Calculated properties

the aqueous cleavage of the Si-N bond of SiF3-N(SiH3)2 (a cluster model of silicon nitride) by F⁻ (1 further explicit water, etchant at 1 mol/L, associative path) was studied in PBE0-D3(BJ)/SMD//B3LYP-D4 (remark: this method missed its lab check; in ωB97M-V/SMD it lies below a neighboring minimum, so is no barrier from that side; with so few waters the separated reactants lie too high, so the etchant seems too reactive), where its activation free energy from the separated reactants to the first transition state (Si–F bond formation) at 25 °C equals 33.9 kJ mol⁻¹.
Within LC-ωPBE-D3(BJ)/SMD//B3LYP-D4, Si-H bond oxidation by peracetic acid (CH3CO3H) together with HF in water, with the Si(SiH3)2(OH)-H cluster representing silicon (stepwise oxidation mechanism, with 3 additional explicit waters, etchant as a preformed complex at 1 M) (remark: this method missed its lab check; in ωB97M-V/SMD it lies below a neighboring minimum, so is no barrier from that side) is found to have a G(TS1) − G(separated reactants) for Si–O bond formation with H transfer at 25 °C of 52.4 kJ mol⁻¹.
the aqueous cleavage of the Si-O bond of Si(OH)3-OC2H5 (a cluster model of deposited SiO2) by water (helped by H3PO4) (explicit solvation by 3 further H2O, 1 mol dm⁻³ etchant, by an associative mechanism) was studied in ωB97M-V/C-PCM//B3LYP-D4 (remark: this method missed its lab check; in ωB97M-V/SMD it lies below a neighboring minimum, so is no barrier from that side), where its G(TS1) − G(separated reactants) for Si–O bond formation with H transfer at 25 °C equals 59.5 kJ mol⁻¹ and its free energy of the third transition state (Si-O bond breaking) with respect to the isolated reactants at 25 °C equals 66.6 kJ mol⁻¹.
Within r2SCAN-D4/SMD//B3LYP-D4, the aqueous cleavage of the Si-N bond of Si(NH2)F2-N(SiH3)2 (a cluster model of silicon nitride) by HF with H3PO4 (3 further explicit waters, etchant at 1 mol/L, its parts already together, associative path) (remark: this method missed its lab check; no saddle was found, so a constrained structure stands in for it; in ωB97M-V/SMD it lies below a neighboring minimum, so is no barrier from that side) is found to have an activation free energy from the separated reactants to the first transition state (Si–F bond formation) at 25 °C of 16.9 kJ mol⁻¹.
F⁻-induced rupture of the Si–Si bond in the model silicon cluster SiH2F-SiH3 in water with NH4⁺ present (extra explicit H2O: 3, etchant: 1 mol/L, preassociated, mechanism: associative) was studied in ωB97M-V/SMD//B3LYP-D4 (remark: this method missed its lab check; no saddle was found, so a constrained structure stands in for it), where its activation free energy from the separated reactants to the first transition state (Si–F bond formation) at 25 °C equals 28.0 kJ mol⁻¹.
the aqueous cleavage of the Si-O bond of SiH3-OH by water (3 further explicit waters, in pure water, associative path) was studied in r2SCAN-D4/SMD//B3LYP-D4 (remark: this method missed its lab check; in ωB97M-V/SMD it lies below a neighboring minimum, so is no barrier from that side), where its ΔG‡(TS1) relative to separated reactants (Si–O formation + 2 H transfers, 25 °C) equals 77.1 kJ mol⁻¹ and its free energy of the second transition state (Si–O bond breaking and 2 hydrogen transfers) with respect to the isolated reactants at 25 °C equals 76.6 kJ mol⁻¹.
the aqueous oxidation of the Si-Si bond of SiF3-SiH3 (a cluster model of silicon) by H2SO5 (3 further explicit waters, etchant at 1 mol/L, its parts already together, multistep oxidation) was studied in ωB97M-V/C-PCM//B3LYP-D4 (remark: this method missed its lab check; in ωB97M-V/SMD it lies below a neighboring minimum, so is no barrier from that side), where its G(TS1) − G(separated reactants) for Si–O bond formation with H transfer at 25 °C equals 65.1 kJ mol⁻¹.
Within r2SCAN-D4/SMD//B3LYP-D4, H2O2-induced Ti–N bond breaking without O–O dissociation at an oxidized titanium nitride surface in water (cluster model: TiF3-NH2) (extra explicit waters: 3, etchant: 1 M, path: new group binds to the metal first) (remark: this method missed its lab check; no saddle was found, so a constrained structure stands in for it; includes the metal's uptake of water; the metal may hold too few waters) is found to have an activation free energy from the separated reactants to the first transition state (Ti–O bond formation) at 25 °C of -79.3 kJ mol⁻¹.
aqueous-phase HF2⁻ attack cleaving the Ge–N linkage of the GeF3-NH2 cluster representing an oxidized germanium nitride surface (explicit solvation by 3 further H2O, 1 mol dm⁻³ etchant, by an associative mechanism) was studied in LC-ωPBE-D3(BJ)/SMD//B3LYP-D4 (remark: this method missed its lab check; no saddle was found, so a constrained structure stands in for it), where its activation free energy from the separated reactants to the first transition state (Ge–O bond formation) at 25 °C equals 35.0 kJ mol⁻¹.
Within ωB97M-V/C-PCM//B3LYP-D4, the aqueous Si–Ge oxidation reaction between H2SO5 and the SiH2(OH)–GeH3 molecular cluster model of SiGe (stepwise oxidation mechanism, with 3 additional explicit waters, etchant as a preformed complex at 1 M) (remark: this method missed its lab check; no saddle was found, so a constrained structure stands in for it) is found to have a ΔG‡(TS1) relative to separated reactants (Si–O formation + 2 H transfers, 25 °C) of 68.0 kJ mol⁻¹.
the aqueous oxidation of the Si-Si bond of SiH(OH)-SiH2 in the ring SiH(OH)(SiH2)5 (a cluster model of amorphous silicon) by peracetic acid (stepwise oxidative pathway, 1 M etchant, 3 added explicit waters) was studied in LC-ωPBE-D3(BJ)/SMD//B3LYP-D4 (remark: this method missed its lab check; in ωB97M-V/SMD it lies below a neighboring minimum, so is no barrier from that side), where its ΔG‡(TS1) relative to separated reactants (Si–O formation + 2 H transfers, 25 °C) equals 62.9 kJ mol⁻¹.
Si-O bond breaking by H2O in the water-solvated SiH(GeH3)2-OH cluster model of SiGe (extra explicit H2O: 3, medium: pure water, mechanism: associative) was studied in ωB97M-V/C-PCM//B3LYP-D4 (remark: this method missed its lab check; in ωB97M-V/SMD it lies below a neighboring minimum, so is no barrier from that side), where its ΔG‡(TS1) relative to separated reactants (Si–O formation + 2 H transfers, 25 °C) equals 91.0 kJ mol⁻¹ and its free energy of the second transition state (Si–O bond breaking and 2 hydrogen transfers) with respect to the isolated reactants at 25 °C equals 91.4 kJ mol⁻¹.
Within PBE0-D3(BJ)/SMD//B3LYP-D4, the aqueous cleavage of the In-Sb bond of In(OH)2(H2O)-SbH2 (a cluster model of InSb) by water (3 further explicit waters, in pure water, hydrolysis) (remark: this method missed its lab check; includes the metal's uptake of water; the metal may hold too few waters) is found to have a Gibbs energy of the first transition state relative to the separated reactants (2 In-O bonds form and In-Sb breaks, 25 °C) of 117.6 kJ/mol, an intermediate Gibbs energy measured from the separated reactants, with the bond broken and no new group other than water on the metal, 25 °C of 101.9 kJ mol⁻¹ and a G_rel of the 2nd TS (H transfer, 25 °C, reference: reactants at infinite separation) of 120.5 kJ mol⁻¹.
Within r2SCAN-D4/SMD//B3LYP-D4, the breaking of the silicon-silicon bond in SiF3-SiH2F (a molecular model of silicon) by the F⁻ ion in water (explicit solvation by 3 further H2O, 1 mol dm⁻³ etchant, by an associative mechanism) (remark: this method missed its lab check; no saddle was found, so a constrained structure stands in for it) is found to have an activation free energy from the separated reactants to the first transition state (Si–F bond formation) at 25 °C of 26.7 kJ mol⁻¹ and a ΔG(TS3) vs. separated reactants, Si–Si bond breaking, T = 25 °C of 35.0 kJ mol⁻¹.
Within ωB97M-V/C-PCM//B3LYP-D4, the aqueous cleavage of the Ge-O bond of GeH(GeH3)2-OH (a cluster model of germanium) by water (extra explicit H2O: 3, medium: pure water, mechanism: associative) (remark: this method missed its lab check; in ωB97M-V/SMD it lies below a neighboring minimum, so is no barrier from that side) is found to have a ΔG‡(TS1) relative to separated reactants (Ge–O formation + 2 H transfers, 25 °C) of 103.0 kJ mol⁻¹ and a free energy of the second transition state (Ge–O bond breaking and 2 hydrogen transfers) with respect to the isolated reactants at 25 °C of 103.4 kJ mol⁻¹.
the reaction of HCl with NbO(OH)2–ONbO(OH)2 (model compound for Nb2O5) that cleaves the Nb–O linkage in aqueous solution (3 additional explicit water molecules, 1 M preassociated etchant, incoming ligand binds to the metal first) was studied in ωB97M-V/C-PCM//B3LYP-D4 (remark: this method missed its lab check; includes the metal's uptake of water; the metal may hold too few waters; forms with a further bridge, which can be much lower, were left out), where its activation free energy from the separated reactants to the first transition state (Nb–Cl bond formation) at 25 °C equals -67.9 kJ mol⁻¹, its G(intermediate) − G(separated reactants) at 25 °C (bond intact, new non-aqua ligand on the metal) equals -87.2 kJ mol⁻¹, its Gibbs free energy of TS2 (Nb–O bond cleavage) relative to the separated reactants at 25 °C equals -45.4 kJ mol⁻¹ and its relative Gibbs energy of the post-reaction complex (25 °C, separated reactants as zero) equals -59.4 kJ mol⁻¹.
Within LC-ωPBE-D3(BJ)/SMD//B3LYP-D4, the Si–O bond-breaking reaction of HF with the tin silicate cluster Si(OH)3-OSn(OH)3 in water (explicit solvation by 3 further H2O, 1 mol dm⁻³ etchant, by an associative mechanism) (remark: this method missed its lab check; includes the metal's uptake of water; the metal may hold too few waters; forms with a further bridge, which can be much lower, were left out) is found to have an activation free energy from the separated reactants to the first transition state (Si–F bond formation) at 25 °C of -3.5 kJ mol⁻¹, a relative Gibbs energy of intermediate 1 (adduct, 25 °C, separated reactants = 0) of -11.4 kJ mol⁻¹, a ΔG(TS2, 2 H transfers) vs. separated reactants at 25 °C of 5.1 kJ mol⁻¹, a G(INT2, adduct) − G(separated reactants) at 25 °C of -31.8 kJ mol⁻¹ and a free energy of the third transition state (Si-O bond breaking) with respect to the isolated reactants at 25 °C of -11.1 kJ mol⁻¹.
Within ωB97M-V/SMD//B3LYP-D4, the Si–Si bond of the Si cluster SiH2(OH)–SiH3 oxidized by aqueous H2O2 in the presence of F⁻ (stepwise oxidation mechanism, with 3 additional explicit waters, etchant as a preformed complex at 1 M) (remark: this method missed its lab check; the vibrations don't confirm a saddle) is found to have a G(TS1) − G(separated reactants) for Si–O bond formation with H transfer at 25 °C of 51.2 kJ mol⁻¹.
the reaction of Si(SiH3)3-SiH3 with H2O2/NH3 in water (Si-Si bond oxidation, silicon cluster model) (stepwise oxidation mechanism, with 3 additional explicit waters, etchant as a preformed complex at 1 M) was studied in ωB97M-V/C-PCM//B3LYP-D4 (remark: this method missed its lab check; the vibrations don't confirm a saddle), where its activation free energy from the separated reactants to the first transition state (Si–O bond formation) at 25 °C equals 68.3 kJ mol⁻¹.
Within LC-ωPBE-D3(BJ)/SMD//B3LYP-D4, the solution-phase oxidation by HO2⁻ of the Si–Ge linkage in SiF3–Ge(GeH3)3 (a cluster mimicking SiGe, with water as solvent) (stepwise oxidative pathway, 1 M etchant, 3 added explicit waters) (remark: this method missed its lab check; no saddle was found, so a constrained structure stands in for it) is found to have an activation free energy from the separated reactants to the first transition state (Si–O bond formation) at 25 °C of 28.0 kJ mol⁻¹.
the SiF3-CH2Cl cluster (modelling a low-k film, as deposited or after a plasma) undergoing Si-C bond cleavage by F⁻ in water (explicit solvation by 3 further H2O, 1 mol dm⁻³ etchant, by an associative mechanism) was studied in ωB97M-V/C-PCM//B3LYP-D4 (remark: this method missed its lab check; no saddle was found, so a constrained structure stands in for it), where its activation free energy from the separated reactants to the first transition state (Si–F bond formation) at 25 °C equals 37.2 kJ mol⁻¹.
Within LC-ωPBE-D3(BJ)/SMD//B3LYP-D4, the aqueous Ge–Si oxidation reaction between H2O2 and the GeH2F–SiH3 molecular cluster model of SiGe (stepwise oxidative pathway, 1 M etchant, 3 added explicit waters) (remark: this method missed its lab check; in ωB97M-V/SMD it lies below a neighboring minimum, so is no barrier from that side) is found to have a G(TS1) − G(separated reactants) for Si–O bond formation with H transfer at 25 °C of 71.5 kJ mol⁻¹.
Within ωB97M-V/C-PCM//B3LYP-D4, the aqueous cleavage of the Si-Si bond of SiF3-Si(GeH3)3 (a cluster model of SiGe) by OH⁻ (3 further explicit waters, etchant at 1 mol/L, associative path) (remark: this method missed its lab check) is found to have a ΔG‡(TS1) relative to separated reactants (Si–O formation + 2 H transfers, 25 °C) of 39.7 kJ mol⁻¹, a relative Gibbs energy of intermediate 1 (adduct, 25 °C, separated reactants = 0) of -78.0 kJ mol⁻¹, a Gibbs energy at 25 °C of the second transition state, where the silicon–oxygen bond forms, referenced to infinitely separated reactants of -52.0 kJ mol⁻¹, a G(INT2, adduct) − G(separated reactants) at 25 °C of -47.4 kJ mol⁻¹, a ΔG(TS3) vs. separated reactants, Si–Si bond breaking, T = 25 °C of -28.3 kJ mol⁻¹ and a ΔG(INT3) vs. separated reactants (bond broken, new group on the center, 25 °C) of -60.1 kJ mol⁻¹.
Si-H scission by HF (aq., Si(SiH3)3-H cluster for Si) (explicit solvation by 4 further H2O, 1 mol dm⁻³ etchant, by an associative mechanism) was studied in ωB97M-V/C-PCM//B3LYP-D4 (remark: this method missed its lab check; the vibrations don't confirm a saddle), where its ΔG‡(TS1) relative to separated reactants (Si–F formation + 2 H transfers, 25 °C) equals 102.4 kJ mol⁻¹.
Within ωB97M-V/SMD//B3LYP-D4, the aqueous cleavage of the Si-O bond of SiH2(SiH3)-OH (a cluster model of silicon) by water (3 further explicit waters, in pure water, associative path) (remark: this method missed its lab check; in ωB97M-V/SMD it lies below a neighboring minimum, so is no barrier from that side) is found to have a ΔG‡(TS1) relative to separated reactants (Si–O formation + 2 H transfers, 25 °C) of 92.5 kJ mol⁻¹ and a free energy of the second transition state (Si–O bond breaking and 2 hydrogen transfers) with respect to the isolated reactants at 25 °C of 91.9 kJ mol⁻¹.
the solution-phase oxidation by HO2⁻ of the Si–Ge linkage in SiH2(GeH3)–GeH3 (a cluster mimicking SiGe, with water as solvent) (non-concerted oxidation, 1 mol dm⁻³ etchant, no further explicit water molecules) was studied in ωB97M-V/C-PCM//B3LYP-D4 (remark: this method missed its lab check; no saddle was found, so a constrained structure stands in for it; with so few waters the separated reactants lie too high, so the etchant seems too reactive), where its activation free energy from the separated reactants to the first transition state (Si–O bond formation) at 25 °C equals 28.3 kJ mol⁻¹.
Si–O scission (cluster: Si(CH3)2(OH)-OSi(OH)3, model for: low-k SiCOH, etchant: aq. F⁻) (explicit solvation by 3 further H2O, 1 mol dm⁻³ etchant, by an associative mechanism) was studied in PBE0-D3(BJ)/SMD//B3LYP-D4 (remark: this method missed its lab check; no saddle was found, so a constrained structure stands in for it; in ωB97M-V/SMD it lies below a neighboring minimum, so is no barrier from that side), where its activation free energy from the separated reactants to the first transition state (Si–F bond formation) at 25 °C equals 56.1 kJ mol⁻¹.
the Si–Si oxidation reaction between the HO2⁻ anion and the Si(SiH3)F2–SiH3 molecular cluster model of silicon in water (stepwise oxidative pathway, 1 M etchant, 2 added explicit waters) was studied in LC-ωPBE-D3(BJ)/SMD//B3LYP-D4 (remark: this method missed its lab check; in ωB97M-V/SMD it lies below a neighboring minimum, so is no barrier from that side), where its activation free energy from the separated reactants to the first transition state (Si–O bond formation) at 25 °C equals 28.3 kJ mol⁻¹.
F⁻-induced rupture of the Si–Si bond in the model silicon cluster Si(SiH3)3-SiH3 in water with NH4⁺ present (explicit solvation by 3 extra waters, 1 molar etchant in preassociated form, direct channel, not via an adduct) was studied in LC-ωPBE-D3(BJ)/SMD//B3LYP-D4 (remark: this method missed its lab check; no saddle was found, so a constrained structure stands in for it), where its ΔG‡ of the first step (concerted Si–F formation and Si–Si cleavage) measured from the separated reactants at 25 °C equals 156.0 kJ mol⁻¹.
Within ωB97M-V/C-PCM//B3LYP-D4, the aqueous cleavage of the Ti-N bond of Ti(OH)3-NH2 (a cluster model of the oxidised surface of a nitride of Ti) by HCl (3 further explicit waters, etchant at 1 mol/L, its parts already together, a path on which the metal first binds the new group) (remark: this method missed its lab check; includes the metal's uptake of water; the metal may hold too few waters) is found to have an activation free energy from the separated reactants to the first transition state (Ti–Cl bond formation) at 25 °C of -54.9 kJ mol⁻¹, a G(intermediate) − G(separated reactants) at 25 °C (bond intact, new non-aqua ligand on the metal) of -67.4 kJ mol⁻¹ and a Gibbs free energy of TS2 (Ti–N bond cleavage) relative to the separated reactants at 25 °C of -28.0 kJ mol⁻¹.
the aqueous cleavage of the In-O bond of In(OH)2(H2O)-OZn(OH)(H2O)2 (a cluster model of an oxide of In, Ga, Zn or Sn, such as IGZO or ITO) by oxalic acid (extra explicit waters: 3, etchant: 1 M, path: new group binds to the metal first) was studied in r2SCAN-D4/SMD//B3LYP-D4 (remark: this method missed its lab check; includes the metal's uptake of water; the metal may hold too few waters; forms with a further bridge, which can be much lower, were left out), where its activation free energy from the separated reactants to the first transition state (In–O bond formation) at 25 °C equals -76.4 kJ mol⁻¹, its Gibbs energy at 25 °C of the second transition state, where the indium–oxygen bond forms, referenced to infinitely separated reactants equals -94.5 kJ mol⁻¹, its relative Gibbs energy ΔG of INT2 (bond uncleaved, incoming non-water group bound to the metal, 25 °C, separated reactants as zero) equals -127.1 kJ mol⁻¹ and its Gibbs free energy of TS3 (In-O bond cleavage and H transfer) relative to the separated reactants at 25 °C equals -83.1 kJ mol⁻¹.
the aqueous cleavage of the Ta-O bond of TaO(OH)2-OTaO(OH)2 (a cluster model of Ta2O5) by NH3 (3 further explicit waters, etchant at 1 mol/L, a path on which the metal first binds the new group) was studied in ωB97M-V/SMD//B3LYP-D4 (remark: this method missed its lab check; includes the metal's uptake of water; the metal may hold too few waters; forms with a further bridge, which can be much lower, were left out), where its G(TS1) − G(separated reactants) for Ta–N bond formation with H transfer at 25 °C equals -39.4 kJ mol⁻¹ and its Gibbs free energy of TS2 (Ta–O bond cleavage) relative to the separated reactants at 25 °C equals -35.9 kJ mol⁻¹.